{"compound": "crystal of ZnO grown under hydrogen at 10^−2 bar, anion share 1 and a temperature of 725 °C, with sodium doping of 10^16.7 per cm³", "method": "r2SCAN", "remark": "hydrogen from H2 or its compound with the anion, whichever gives it the lower chemical potential", "Fermi energy εF at a temperature of 300 K [eV]": 0.226, "EA − EV [eV]": 0.234, "log10 dopant solubility [cm^-3]": 20.21, "dopant supersaturation [eV]": -1.16}